Simulation summary

crystal	case	functional	remark	a_iso(¹¹⁹Sn) [MHz]	anisotropic ¹¹⁹Sn hyperfine coupling constant b (A∥ = a + 2b) [MHz]
cassiterite (SnO₂)	Va_Sn center, charge -2, spin 1, about Ci symmetry, nucleus: Sn with 6 O at 2.02 to 2.08 Å, 2.07 Å from the atom with the most spin, mean of 2 alike	r2SCAN on HSE06 geometries	this charge is never the stable one; the isotropic part lacks core polarization	125	2.82